Within r2SCAN, Al2IrHf5 (space group I4/mcm) (remark: the magnetic order is undecided) is found to have a total magnetic moment per atom of 0.13 μB per atom.

Within derived from HSE06, and from the study of doping limits (r²SCAN, against HSE06's band edges), InGa2N3 (space group Cmc21) is found to have a width of the Fermi-level window between the doping limits of 3.45 eV.

Y3C (space group C2/m) was studied in optB86b-vdW, where its cell volume per atom equals 24.9 A^3/atom.

InAl3As4 (space group P-43m) was studied in r2SCAN, where its r2SCAN-calculated ε_inf equals 8.98.